wurtzite GaN, oxygen interstitial defect, charge 0, atom: O with 1 N at 1.46 Å and 2 Ga at 1.81 to 1.95 Å, part of the defect by HSE06 ΔSCF on r²SCAN geometries (remark: such values missed their lab check) -> O 1s core-level shift with respect to O_N in the +1 charge state -0.72 eV
amorphous indium zinc oxide with an atomic In:Zn ratio of 1:3, O atom (neighbours Zn at 1.95 Å (which has 3 O), Zn at 1.98 Å (4 O), Zn at 2.10 Å (3 O), In at 2.22 Å (6 O), Zn at 2.41 Å (4 O); 2.23 Å from the defect) at an O vacancy holding one H (charge -1; as H on metal; the missing O was bonded to 4 Zn; nearest metals Zn at 1.3 Å, Zn at 1.7 Å, Zn at 1.7 Å, Zn at 2.8 Å and In at 3.3 Å) by LAK ΔSCF on r²SCAN geometries (remark: not checked against measurements; a learned potential made the glass; it may ionize in a larger cell; metals trap two of the electrons, and in HSE06 such forms are almost never as stable as charge +1; includes a lasting rearrangement of the glass; without the cell's charged background, about 0.2 eV higher per unit of positive charge) -> O 1s chemical shift in binding energy, referenced to the average of all O sites in the defect-free film -0.64 eV
TiN(111)–orthorhombic Hf$_{0.5}$Zr$_{0.5}$O$_2$–TiN(111) sandwich structure with its oxygen content raised by 5.6 atoms/nm², O atom (bonded to 2 Hf at 2.10 to 2.20 Å and 2 Ti at 2.23 to 2.41 Å; 2.3 Å from the defect's centre; 1.5 Å into the orthorhombic Hf0.5Zr0.5O2 from the electrode's outer plane that the polarization points towards) at a Ti vacancy (in the electrode's outer plane that the polarization points towards) in a stack by LAK ΔSCF on r²SCAN geometries (remark: atoms' shifts narrowly missed their lab check; one small model of the interface; the oxide has a head-to-head domain wall) -> O 1s core-level shift (CLS) referenced to the same atom in the defect-free cell -0.47 eV
W(110)/a-Al$_2$O$_3$/W(110) (+6.2 O/nm²), added O atom (bonded to 6 W at 1.95 to 2.63 Å; 3.3 Å into the electrode from the electrode's outer plane) at interstitial O (3.3 Å into the electrode from the electrode's outer plane) in a stack by r²SCAN ΔSCF (remark: atoms' shifts narrowly missed their lab check; one small model of the interface; the stack has a lower, rebuilt form; the shift's zero is unsure by a few tenths of an eV; includes this model's interface dipole) -> O 1s XPS chemical shift from the mean binding energy 3–5.5 Å from the metal electrode in defect-free amorphous Al$_2$O$_3$ 0.04 eV
low-cristobalite SiO$_2$ (101) facet terminated by single silanols at 4.9/nm², O atom (in C3H9O3Si; bonded to O and C; accepting an H bond from O) of the adsorbed product of the step O-SiMe3* + O3 → O-SiMe2(OOOMe)* (earlier: SiMe3(NMe2) binds at O-H and loses NMe2 as HNMe2), areal coverage of 0.61 per square nanometer by r²SCAN ΔSCF on r²SCAN+rVV10 geometries (remark: not checked against measurements; the product may have lower forms; less sure, as electrons probably drifted into a level that the hole pulls down) -> ΔE$_B$(O 1s) relative to O-bound O in O$_3$ gas -1.58 eV, final-state contribution ΔE$_{final}$ to the O 1s BE shift from O bonded to a neighboring O in gaseous O$_3$ -1.57 eV
alpha-Al2O3 (space group R-3c), La on Al's site, charge 0, atom: O with 3 Al at 1.83 to 1.94 Å and 1 La at 2.48 Å, 2.5 Å from the defect by r²SCAN ΔSCF (remark: such values missed their lab check) -> binding-energy shift of the O 1s photoemission peak from its position in the defect-free material -0.58 eV, initial-state contribution to the O 1s core-level shift relative to the perfect crystal -0.43 eV, final-state relaxation contribution to the O 1s BE shift from the perfect-lattice value -0.15 eV
HfSiO$_4$ (space group I4$_1$/amd), vacancy–fluorine complex (V$_{\mathrm{O}}$–F$_{\mathrm{O}}$), charge +1, atom: O with 1 Si at 1.65 Å and 2 Hf at 2.12 to 2.24 Å, 2.4 Å from the defect by PBEsol ΔSCF on r²SCAN geometries (remark: such values missed their lab check) -> binding-energy shift of the O 1s photoemission peak from its position in the defect-free material 0.42 eV
wurtzite BeO, hydrogen–vacancy complex (H$_{\mathrm{i}}$–V$_{\mathrm{Be}}$), charge -1, atom: O with 3 Be at 1.56 to 1.57 Å, 1.8 Å from the defect by PBEsol ΔSCF on r²SCAN geometries (remark: such values missed their lab check) -> binding-energy shift of the O 1s photoemission peak from its position in the defect-free material -1.95 eV
low-density non-crystalline InGaZnO$_4$ (mass density 5.24 g/cm³), O atom (neighbours Ga at 1.82 Å (which has 4 O), Zn at 1.94 Å (3 O), Zn at 1.96 Å (4 O); 2.62 Å from the defect) at interstitial H (charge -1; as H on metal; nearest metals Zn at 1.7 Å, Zn at 1.8 Å, Zn at 2.9 Å, In at 3.0 Å and Ga at 3.6 Å) by r²SCAN ΔSCF (remark: not checked against measurements; a learned potential made the glass; usually not the lowest form at this charge; includes a lasting rearrangement of the glass; without the cell's charged background, about 0.2 eV higher per unit of positive charge) -> O 1s chemical shift in binding energy, referenced to the average of all O sites in the defect-free film -0.70 eV
amorphous In-Ga-Zn oxide (In:Ga:Zn = 1:3:6), O atom (neighbours Ga at 1.79 Å (which has 4 O), Zn at 1.93 Å (4 O), Zn at 1.99 Å (4 O); 3.57 Å from the defect) at an O vacancy holding one H (charge +1; as H on metal; the missing O was bonded to 1 In, 2 Ga and 1 Zn; nearest metals Ga at 1.8 Å, Zn at 1.9 Å, In at 2.6 Å, Ga at 2.9 Å and Ga at 3.3 Å) by HSE06 ΔSCF on r²SCAN geometries (remark: not checked against measurements; a learned potential made the glass; includes a lasting rearrangement of the glass; without the cell's charged background, about 0.2 eV higher per unit of positive charge) -> O 1s chemical shift in binding energy, referenced to the average of all O sites in the defect-free film -0.58 eV
bare Rh(111), O atom (in O2; bonded to O, and to Rh of the surface) of reacted O3 (split into O (on Rh) and O2 (on Rh)), coverage 1.01 per nm² by RPBE ΔSCF on r²SCAN+rVV10 geometries (remark: not checked against measurements; other products may be lower) -> core-level O 1s binding-energy shift (relative to O bonded to 2 O in gaseous O3, after adding the adsorbate-free surface's work function) -11.46 eV
SiO2 on Si0.5Ge0.5(001) strained to Si, O atom (bonded to 2 Si at 1.57 to 1.75 Å with an angle of 136°; 2.3 Å from the defect's centre; 3.1 Å into the amorphous SiO2 from the interface) at interstitial H (charge -1; 4.5 Å into the amorphous SiO2 from the interface) in a stack by r²SCAN ΔSCF on HSE06 geometries (remark: atoms' shifts narrowly missed their lab check; one small model of the interface; the alloy is an ordered stand-in) -> O 1s core-level shift (CLS) referenced to the same atom in the defect-free cell -2.67 eV
amorphous HfO2 on amorphous Al2O3, O atom (bonded to 3 Al at 1.75 to 1.99 Å; 1.8 Å into the amorphous Al2O3 from the interface) in a stack by HSE06 ΔSCF (remark: atoms' shifts narrowly missed their lab check; one small model of the interface; the band offset between the layers probably has the wrong sign) -> ΔBE(O 1s) vs. the amorphous HfO$_2$ interior mean 0.96 eV
amorphous InGaZnO_x (In/Ga/Zn molar ratio 5/1/6), O atom (neighbours Ga at 1.91 Å (which has 3 O), Zn at 1.96 Å (4 O), Zn at 2.02 Å (4 O), Zn at 2.05 Å (4 O); 2.48 Å from the defect) at an O vacancy (charge 0; the missing O was bonded to 1 In, 1 Ga and 2 Zn; nearest metals Ga at 1.5 Å, In at 2.0 Å, Zn at 2.1 Å, Zn at 2.8 Å and Zn at 2.9 Å) by HSE06 ΔSCF on r²SCAN geometries (remark: not checked against measurements; a learned potential made the glass) -> O 1s chemical shift in binding energy, referenced to the average of all O sites in the defect-free film 0.49 eV
bare Ru(0001) surface, O atom (in CO; bonded to C; one of 2 alike) of the adsorbed product of the step Co(C5H5)(CO)* → Co(C5H5)* + CO* (earlier: CoCp(CO)2 dissociates at its bond to CO), areal coverage of 0.99 per square nanometer by r²SCAN ΔSCF on r²SCAN+rVV10 geometries (remark: not checked against measurements; not fully relaxed in its magnetic state; may be in another magnetic state; the product may have lower forms) -> core-level O 1s binding-energy shift (relative to O bonded to C in gaseous CoCp(CO)2, after adding the adsorbate-free surface's work function) -2.22 eV, initial-state part of the O 1s shift (relative to O bonded to C in gaseous CoCp(CO)2, after adding the adsorbate-free surface's work function) 0.37 eV, final-state (screening) part of the O 1s shift (relative to O bonded to C in gaseous CoCp(CO)2, after adding the adsorbate-free surface's work function) -2.59 eV
amorphous InGaZnO_x (In/Ga/Zn molar ratio 2/1/3), O atom (neighbours Ga at 1.87 Å (which has 4 O), Zn at 1.91 Å (5 O), Zn at 2.15 Å (3 O), In at 2.37 Å (5 O); 3.12 Å from the defect) at an O vacancy holding one H (charge -1; as H on metal; the missing O was bonded to 2 In, 1 Ga and 1 Zn; nearest metals In at 2.1 Å, Zn at 2.1 Å, Ga at 2.1 Å, In at 2.2 Å and Zn at 3.3 Å) by LAK ΔSCF on r²SCAN geometries (remark: not checked against measurements; a learned potential made the glass; metals trap two of the electrons, and in HSE06 such forms are almost never as stable as charge +1; includes a lasting rearrangement of the glass; without the cell's charged background, about 0.2 eV higher per unit of positive charge) -> O 1s chemical shift in binding energy, referenced to the average of all O sites in the defect-free film 0.30 eV
amorphous InGaZnO_x (In/Ga/Zn molar ratio 3/2/1), O atom (neighbours Ga at 1.84 Å (which has 4 O), Zn at 1.96 Å (4 O), In at 2.04 Å (4 O); 2.72 Å from the defect) at an O vacancy (charge +2; the missing O was bonded to 2 In and 1 Zn; nearest metals In at 2.3 Å, In at 2.6 Å, Zn at 2.8 Å, Ga at 2.9 Å and Ga at 3.4 Å) by HSE06 ΔSCF on r²SCAN geometries (remark: not checked against measurements; a learned potential made the glass; without the cell's charged background, about 0.2 eV higher per unit of positive charge) -> O 1s chemical shift in binding energy, referenced to the average of all O sites in the defect-free film 0.27 eV
β-Si$_3$N$_4$, oxygen–oxygen complex (O$_{\mathrm{i}}$–O$_{\mathrm{i}}$), charge 0, on the N site with 3 Si at 1.73 to 1.74 Å, atom: O with 2 Si at 1.61 to 1.71 Å, part of the defect by r²SCAN ΔSCF (remark: such values missed their lab check) -> O 1s core-level shift with respect to O_N in the +1 charge state -3.18 eV, O 1s BE shift due to initial-state effects, relative to the O-on-N defect at q = +1 -3.10 eV, final-state component of the O 1s CLS (vs. O_N with q = +1) -0.08 eV
amorphous gallium zinc oxide with an atomic Ga:Zn ratio of 1:1, O atom (of a hydroxyl; neighbours Ga at 1.87 Å (which has 4 O), Ga at 2.06 Å (5 O); H at 0.972 Å; 0.97 Å from the defect) at interstitial H (charge +1; as a hydroxyl; nearest metals Ga at 2.4 Å, Ga at 2.4 Å, Ga at 2.9 Å, Ga at 3.1 Å and Ga at 3.7 Å) by LAK ΔSCF on r²SCAN geometries (remark: a learned potential made the glass; without the cell's charged background, about 0.2 eV higher per unit of positive charge) -> O 1s chemical shift in binding energy, referenced to the average of all O sites in the defect-free film 1.87 eV
amorphous In-Ga-Zn oxide (In:Ga:Zn = 1:4:1), O atom (neighbours Ga at 1.82 Å (which has 4 O), Ga at 1.89 Å (4 O), Zn at 2.01 Å (5 O); 3.13 Å from the defect) at an O vacancy holding one H (charge +1; as H on metal; the missing O was bonded to 3 Ga; nearest metals Ga at 1.8 Å, Ga at 2.3 Å, Ga at 2.8 Å, Ga at 3.0 Å and Ga at 3.1 Å) by HSE06 ΔSCF on r²SCAN geometries (remark: not checked against measurements; a learned potential made the glass; without the cell's charged background, about 0.2 eV higher per unit of positive charge) -> O 1s chemical shift in binding energy, referenced to the average of all O sites in the defect-free film -0.29 eV
amorphous La$_2$O$_3$ film on amorphous HfO$_2$, O atom (bonded to 4 La at 2.32 to 2.63 Å; 5.8 Å into the amorphous La2O3 from the interface) in a stack by r²SCAN ΔSCF on HSE06 geometries (remark: atoms' shifts narrowly missed their lab check; one small model of the interface) -> ΔBE(O 1s) vs. the amorphous La$_2$O$_3$ interior mean 0.09 eV
bare Cu(111) surface, O atom (bonded to H and C) of intact adsorbed EtCOOH, areal coverage of 1.14 per square nanometer by RPBE ΔSCF on r²SCAN+rVV10 geometries (remark: not checked against measurements) -> core-level O 1s binding-energy shift (relative to O bonded to H and C in gaseous EtCOOH, after adding the adsorbate-free surface's work function) -1.80 eV
rhombohedral LaAlO$_3$ (space group R-3c), lanthanum vacancy, charge -3, atom: O with 2 Al at 1.86 to 1.87 Å and 3 La at 2.59 to 2.66 Å, 2.7 Å from the defect by HSE06 ΔSCF on r²SCAN geometries (remark: such values missed their lab check) -> binding-energy shift of the O 1s photoemission peak from its position in the defect-free material -0.62 eV
SiO$_2$/Si(001) interface, O atom (bonded to 2 Si at 1.62 to 1.63 Å with an angle of 131°; 3.3 Å from the defect's centre; 3.0 Å into the amorphous SiO2 from the interface) at a Si dangling bond (backed by three Si, a model of the Pb1 centre) with added SH (charge 0; 0.4 Å into the amorphous SiO2 from the interface) in a stack by HSE06 ΔSCF (remark: atoms' shifts narrowly missed their lab check; one small model of the interface) -> O 1s binding energy shift relative to the average inside the defect-free amorphous SiO$_2$ -0.20 eV